[r2SCAN+rVV10] Hf2Pd in I4/mmm, tetragonal: D_calc = 13.50 g/cm³, E_compound − E_competing phases = -48 meV/atom, cohesive energy = 6.49 eV/atom, DOS at EF = 0.55 per eV per atom
[r2SCAN meta-GGA] MoSi2-type Hf2Cu(107) surface: E_vac − EF = 3.89 eV